Simulation summary

Q: What does r2SCAN+rVV10 give for adsorption system of Mo(CO)6 on hydroxylated Y2O3(111) (bixbyite), 3.1 bridging OH nm^-2 (molecular adsorbate, areal density 0.52 nm⁻²) (remark: a bond of the surface opens)?
A: The surface preparation energy (distortion to the adsorption geometry) is 4.87 eV, the adsorbate contribution to the deformation energy is 3.10 eV, the interaction energy between the deformed adsorbate and the deformed surface is -9.57 eV and the dispersion component of the adsorption energy from the nonlocal correlation functional is -0.57 eV.

Q: What does ωB97M-V//r2SCAN+rVV10 give for butanethiol adsorbed on alpha-cristobalite SiO$_2$(101) with 4.9 surface NH$_2$ sites/nm² (cell footprint 1.63 nm²) (remark: not checked against measurements; the slab has a lower form; the surface is metastable, as it has a lower form)?
A: The energy of molecular adsorption, with negative values meaning bound is -0.69 eV.

Q: What does DFT (r2SCAN) give for Ir interstitial in a-Ta$_{50}$N$_{32}$O$_{18}$ (atom relaxed after insertion at the largest voids, unweighted mean over sites) (remark: a learned potential made the glass)?
A: The Bader charge of Ir at rest is -1.11 e, the volume assigned to iridium at rest by Bader partitioning of the charge density is 23.2 Å^3, the magnetic moment of Ir at rest (not at a saddle point) is 0.0 μB and the minimum interatomic distance to Ir at its resting site is 2.29 angstrom.

Q: What does r2SCAN+rVV10 give for polar orthorhombic (Pca21) ZrO2 with Ce on 6.25% of the cation sites ((111) film at +3% biaxial strain, one quasi-random Zr30Ce2O64 cell, uniform polarization reversal with oxygen crossing the cation planes, through Pbcm)?
A: The V$_{TS}$ per cation is 34.97 Å^3 and the theoretical VBM–CBM gap (at the transition state) is 2.22 eV.

Task: estimate the r2SCAN+SOC + Boltzmann transport with a constant mean free path result for Nb$_2$Se$_3$ (P2$_1$/m, no. 11) (r2SCAN-optimized geometry with lattice parameters b < a < c) (remark: the same calculation in r2SCAN missed its lab check; so anisotropic that a polycrystal's value can lie far from the mean).
Answer: apparent carrier density 1/(e·abs(⟨R$_H$⟩)) at 295 K 3.43 ×10²² cm⁻³ and Hall mobility at 295 K divided by the mean free path in nm 0.378 cm² V⁻¹ s⁻¹

Task: estimate the CCSD(T)//ωB97X-D3(BJ) result for gaseous RuOI (name: iodooxoruthenium) (remark: not checked against measurements; a ground state's spin is unsure; lacks the spin-orbit correction).
Answer: IE_v 9.13 eV

Task: estimate the r2SCAN+rVV10//rev-vdW-DF2 result for cleavage of hydrogen from surface-bound PH$_3$, with PH$_2$ and H both staying adsorbed, on Mo$_3$Si(110) terminated by silicon (remark: not checked against measurements).
Answer: reaction energy with each species adsorbed separately 0.19 eV

Task: estimate the r2SCAN-D4//ωB97X-D3(BJ) result for the gas-phase ion-pair formation e⁻ + MoO(Me-amd) → MoO⁺ + Me-amd⁻ + e⁻ (Me-amd: N,N'-dimethylacetamidinato) (remark: not checked against measurements; a ground state's spin is unsure).
Answer: thermochemical threshold E$_{th}$(0 K) 10.49 eV

Task: estimate the PBEsol + Landauer transport result for Sn solute at the (11$\bar{2}$1)[1$\bar{1}$00] STGB in hcp Ru (substituted for Ru, areal solute concentration 2.39 atoms/nm²) (remark: the same calculation in r2SCAN missed its lab check on pure metals' clean boundaries; may not be converged).
Answer: ΔRA relative to the clean boundary 0.162 fΩ m², specific resistance 0.559 fΩ m², mean electron reflection probability 46.6 % and Landauer–Büttiker conductance per unit area 0.8330 ×10¹⁵ S/m²

Task: estimate the optB88-vdW//rev-vdW-DF2 result for *AlH(CH$_3$)$_2$Cl + *TaCl$_4$ → *Al(CH$_3$)$_2$Cl + *TaHCl$_4$ on Al-terminated Al$_3$Ta(110) (remark: the same calculation in rev-vdW-DF2 missed its lab check; the program warned about an electronic state; the barrier may be too low, as DFT didn't follow the whole path; a much lower path may exist).
Answer: energy barrier measured from the isolated adsorbed reactants 1.49 eV

Q: What does DFT-PBEsol give for Ruddlesden-Popper-type Sr$_2$TiO$_4$ with barium substituting for 1 of the strontium atoms in 4 formula units (P4mm structure at its equilibrium lattice parameters) (remark: not checked against measurements)?
A: The frequency of the lowest optical mode at Γ in the 28-atom cell without LO-TO splitting is 64 cm⁻¹ and the frequency of the hardest optical Γ mode in the 28-atom cell with no LO-TO correction is 803 cm⁻¹.

Q: What does HSE06 (partly with r2SCAN force constants) + T-matrix and Boltzmann transport give for the point defect $\mathrm{Ni_{C}}$ in 4H-SiC (4H structure, nickel shifted off the quasicubic carbon site to an interstitial-like position next to the vacancy, 1×10²⁰ defects per cm³ in the +2 charge state, ignoring scattering by free carriers) (remark: the same calculation in r2SCAN missed its lab check on dopants that give free carriers; the defect's scattering is probably a little low; from a small supercell, whose images affect the defect strongly)?
A: The in-plane (⊥ c) lattice thermal conductivity at 300 K is 145 W/mK and the κ$_{ph}$(300 K) along c is 136 W/mK.